At the HSEsol level, Hg replacing Si in α-quartz SiO<sub>2</sub> [P3<sub>2</sub>21, no. 154] (energetically preferred configuration in each charge state) (remark: not checked against measurements) shows a charge-state -2 relaxation volume, Fermi level pinned to the valence band edge of 22.9 Å³, a charge-state -2 relaxation volume, Fermi level pinned to the conduction band edge of -10.4 Å³, a change in formation energy per unit tensile biaxial strain in the (001) plane for charge state -2 with the Fermi level at the valence band maximum of -99 meV/%, a strain sensitivity of the defect formation energy under [100] uniaxial tensile stress, signed minimum over orientations (q = -2, Fermi level at VBM) of -67 meV/% and a strain coefficient of the formation energy (tension positive) for uniaxial loading along [100] with free lateral relaxation, most positive over orientations, charge -2, Fermi level at E<sub>V</sub> of -4 meV/%.

At the PBEsol ΔSCF on r2SCAN geometries level, W replacing In complexed with a Zn-on-Ga antisite in InGaZnO<sub>4</sub> [P2/m, no. 10] (Ga and Zn ordered in rows, charge +2, on the In site with 6 O at 2.15 to 2.21 Å, atom: W with 6 O at 1.84 to 2.07 Å, part of the defect) (remark: such values missed their lab check, which had only other elements; less sure, as charge may have moved towards the hole) shows a W 4f core-level binding energy shift relative to substitutional W on the Ga site in charge state +3 of -0.74 eV.

At the r2SCAN level, the Ta-doped (11-23)[1-100] symmetric tilt GB in hcp Ru (one impurity atom per 0.83 nm²) (remark: not checked against measurements; the host has moments that may be an artifact) shows a solute segregation energy at the as-cleaved fracture surface, no redistribution to more stable sites, relative to a substitutional site in bulk Ru (negative means attraction to the surface) of -0.27 eV.

At the HSE06 level, Co replacing Hf in monoclinic HfO<sub>2</sub> [P2<sub>1</sub>/c, no. 14] (Q = +1, S = 1, ~C1) (remark: a lower, rearranged state exists; the ground state is unsure) shows a total net spin on cobalt atoms of 1.25 electrons, a total net spin on hafnium atoms of -0.01 electrons and a total net spin on oxygen atoms of 0.76 electrons.